First-principles data

Cu on Mo's site in free-standing monolayer 2H-MoTe2 / rev-vdW-DF2 (remark: not checked against measurements) / defect formation energy at q = 0 with bulk fcc Cu and bcc Mo reservoirs 3.32 eV
subsurface interstitial H under the stepped Ir(211) surface, 1.4 H atoms/nm², most stable site up to 2.15 Å deep / rev-vdW-DF2 (remark: this method missed its lab check on pure metals) / dissolution energy of hydrogen (reference: 0.5 H2 gas, negative means exothermic) 0.81 eV / energy referenced to hydrogen adsorbed on the surface 1.57 eV
the aqueous cleavage of the Si-N bond of Si(NH2)3-NHSiH3 (a cluster model of silicon nitride) by water (helped by acetic acid), 3 further explicit waters, etchant at 1 mol/L, associative path / LC-ωPBE-D3(BJ)/SMD//B3LYP-D4 (remark: this method missed its lab check) / ΔG of the reactant complex vs. separated reactants (25 °C) -5.2 kJ mol⁻¹ / free energy of the Si–O bond-forming transition state TS1 relative to the isolated reactants at 25 °C 20.4 kJ mol⁻¹ / free-energy difference at 25 °C (first intermediate, an adduct, minus separated reactants) -6.5 kJ mol⁻¹ / Gibbs free energy of the second intermediate (adduct) relative to the separated reactants at 25 °C -11.1 kJ mol⁻¹ / free energy of the H-transfer transition state TS3 relative to the isolated reactants at 25 °C 3.0 kJ mol⁻¹ / ΔG(INT3, adduct) vs. separated reactants at 25 °C -32.8 kJ mol⁻¹
bixbyite In2O3 in Ia-3, Te on O's site, charge +2 / r2SCAN (remark: such values missed their lab check) / initial-state chemical shift of the oxygen 1s binding energy for one atom 2.0 Å from the centre of the defect, referenced to the perfect lattice 2.01 eV / initial-state chemical shift of the oxygen 1s binding energy for one atom 3.1 Å from the centre of the defect, referenced to the perfect lattice 0.61 eV / O 1s binding energy shift from the defect-free crystal in the initial-state approximation, for one atom 3.2 Å from the defect centre (lower value of 2 site types at this distance) 0.59 eV / O 1s BE shift vs. defect-free bulk in the initial-state approximation (single atom 3.2 Å from the defect centre, higher-valued of 2 environments at this distance) 0.72 eV / initial-state ΔBE(O 1s) w.r.t. perfect crystal (one atom at r = 3.3 Å from defect center, 3rd highest value of 3 site types at this r) 0.67 eV / initial-state ΔEB(O 1s) w.r.t. perfect crystal (one atom at r = 3.3 Å from defect center, 2nd highest value of 3 site types at this r) 1.02 eV
Zr(NEtMe)4 adsorbed on bare Co(0001), molecularly adsorbed at 0.68 per nm² / vdW-DF2 / shortest N-Co bond length between adsorbate and surface 2.17 Å
a-HfO2 with an OH site density of 6.7 sites/nm², bis(ethylcyclopentadienyl)ruthenium adsorbed on a full inhibitor layer of bis(dimethylamino)dimethylsilane (bound by SiMe2(NMe2)2 + H* → SiC4H12N* + C2H7N; 1.7 per nm²), lateral cell area 1.19 nm², under 10 Pa of gas / transition-state theory on ωB97M-V//r2SCAN+rVV10 (remark: not checked against measurements; one patch of a glass that a learned potential made; with estimated vibrations) / log10(θ) at adsorption-desorption equilibrium for the intact molecule, 250 °C, reactions ignored -6.3
a free-standing (01-12) film of 8 cation layers cut from α (corundum, R-3c) Al2O3, indexed on a 4.8 × 4.8 × 13.0 Å cell, at +2% biaxial strain, bare / r2SCAN+rVV10 (remark: not checked against measurements) / effective co-ordination number of cation layer 1, counting inwards from each face and averaging the two 4.7 / effective co-ordination number of cation layer 2, counting inwards from each face and averaging the two 5.7 / effective co-ordination number of cation layer 3, counting inwards from each face and averaging the two 5.7 / effective co-ordination number of cation layer 4, counting inwards from each face and averaging the two 5.8
free-standing (110) slab of nonpolar orthorhombic (Pbcn) ZrO2 with 3 cation layers, indexed with a = 5.0 Å, b = 5.6 Å, c = 5.2 Å, no adsorbates / r2SCAN+rVV10 (remark: not checked against measurements; the Pbcn crystal isn't quite a minimum; it may have no barrier to the lower form; only metastable) / cation-plane spacing d(1–2), numbered from the outermost plane, mean of top and bottom 3.636 Å
isolated slab with 6 metal-atom layers built from bulk ferroelectric Pca21 Hf0.5Zr0.5O2 in the (100) orientation, polar axis c, Hf and Zr in alternate planes, 1×2 cell, bare, doped with 1 Ge for Hf per 51 Å² cell, dopants in the outermost cation layer at the face with the lower vacuum level before doping / r2SCAN+rVV10 (remark: not checked against measurements; the doped film is only metastable; the k-mesh can miss a band edge) / ionisation energy (face with the higher vacuum level before doping) 7.59 eV / ionisation energy (face with the lower vacuum level before doping) 7.32 eV / electron affinity (face with the higher vacuum level before doping) 3.46 eV / electron affinity (face with the lower vacuum level before doping) 3.19 eV / calculated bandgap (counting any surface states) 4.1 eV
CH4 adsorbed on the hydroxylated anatase TiO2 (001) surface (4.7 terminal OH nm⁻²), molecularly adsorbed at 0.78 per nm² / r2SCAN+rVV10 (remark: the real surface's reconstruction is left out) / net QTAIM charge of the adsorbate 0.01 e / vacuum level shift upon adsorption -0.06 eV
diamond (Fd-3m) with 1.56% of the C atoms replaced by N (2.8×10²¹ cm⁻³), without spin-orbit coupling, r2SCAN cell size and shape kept as before doping, periodically spaced neutral dopants, local point group 3m / HSE06 on r2SCAN geometries (remark: not checked against measurements; one dopant per cell can't show mixed charge states) / number of free carriers per dopant atom in the host bands 0.00
bare (111) face of copper, bis(ethylcyclopentadienyl)ruthenium adsorbed on a full inhibitor layer of butylphosphonic acid (bound by BuPO3H2 → PC4H10O3* + ½ H2; 5.4 per nm²), lateral cell area 1.48 nm², under 10 Pa of gas / transition-state theory on optB88-vdW//r2SCAN+rVV10 (remark: not checked against measurements; with estimated vibrations) / log10(θ) at adsorption-desorption equilibrium for the intact molecule, 250 °C, reactions ignored -7.4